Calculated properties

Q: What does harmonic transition-state theory on optB88-vdW//rev-vdW-DF2 give for the splitting of a C6 chain into CCCC and C2 (all adsorbed) on the (10-15) face of ruthenium (chain-C6: a chain of bare carbon atoms) (remark: the same calculation in rev-vdW-DF2 missed its lab check on barriers)?
A: The log10 of the forward rate constant in s⁻¹ at 200 °C is 3.8, the log10 of the forward rate constant in s⁻¹ at 300 °C is 5.5, the log10 of the forward rate constant in s⁻¹ at 400 °C is 6.6 and the log10 of the backward rate constant in site⁻¹ s⁻¹ at 300 °C and unit coverages is -2.0.

Q: What does harmonic transition-state theory on optB88-vdW//rev-vdW-DF2 give for the reaction Mo(acac)2* + H* → Mo(acac)* + Hacac* on Mo(321) (Hacac: acetylacetone (enol), acac: acetylacetonate) (remark: the same calculation in rev-vdW-DF2 missed its lab check on barriers; a much lower path may exist; DFT didn't follow the whole path)?
A: The 200 °C forward rate constant per site at unit coverages, log10(k/s⁻¹) is -12.2, the 300 °C forward rate constant per site at unit coverages, log10(k/s⁻¹) is -7.4, the 400 °C forward rate constant per site at unit coverages, log10(k/s⁻¹) is -4.1 and the log10 of the backward rate constant in site⁻¹ s⁻¹ at 300 °C and unit coverages is -3.1.